{"formula": "YZrMo4", "sg": "#216", "xc": "hybrid DFT (HSE06)", "density of states within about 0.4 eV of the Fermi level [states/eV per atom]": 0.740}
{"formula": "SrMg2Rh2", "sg": "#139", "xc": "DFT (r2SCAN)", "density of states within about 0.4 eV of the Fermi level [states/eV per atom]": 0.457}
{"formula": "La2ScIr4Ga3", "sg": "C222", "case": "Ba substituting for La, 1 in 6", "xc": "DFT (PBEsol)", "density of states within about 0.4 eV of the Fermi level [states/eV per atom]": 0.552}
{"formula": "Zr4InGeN2", "sg": "P-6m2", "case": "neutral N interstitial, 32-atom cell", "xc": "r2SCAN+SOC", "density of states within about 0.4 eV of the Fermi level [states/eV per atom]": 0.399}
{"formula": "Sn3Ge4Si5", "sg": "#1", "case": "Vac_Si^{0} center (next to 2 Ge, 1 Si and 1 Sn), 24 atoms per supercell", "xc": "DFT (PBEsol)", "density of states within about 0.4 eV of the Fermi level [states/eV per atom]": 0.220}
{"formula": "B2 W0.5Mo0.5", "case": "Nb_W center, 25% Nb doping", "xc": "DFT (LDA)", "density of states within about 0.4 eV of the Fermi level [states/eV per atom]": 0.523}
{"formula": "Ba2Pt3PdGe4", "sg": "P-4m2", "case": "neutral Ge vacancy (site 3 of 3), 30-atom cell", "xc": "rMS-RPBEl", "density of states within about 0.4 eV of the Fermi level [states/eV per atom]": 0.466}
{"formula": "ZrCoSi", "sg": "#129", "xc": "r2SCAN+rVV10", "density of states within about 0.4 eV of the Fermi level [states/eV per atom]": 0.631}
{"formula": "HfMoGe", "sg": "#157", "case": "W_Hf center, 1 out of 9", "xc": "OFR2", "density of states within about 0.4 eV of the Fermi level [states/eV per atom]": 0.806}
{"formula": "CaPtPdGe2", "sg": "#119", "xc": "hybrid DFT (HSE06)", "density of states within about 0.4 eV of the Fermi level [states/eV per atom]": 0.409}
{"formula": "Sc2HfPt9", "sg": "#123", "case": "Hf_Sc^{0} center, 24 atoms per supercell", "xc": "r2SCAN-L", "density of states within about 0.4 eV of the Fermi level [states/eV per atom]": 0.467}
{"formula": "1T-niobium(IV) sulfide", "sg": "#164", "xc": "r2SCAN+SOC", "density of states within about 0.4 eV of the Fermi level [states/eV per atom]": 0.518}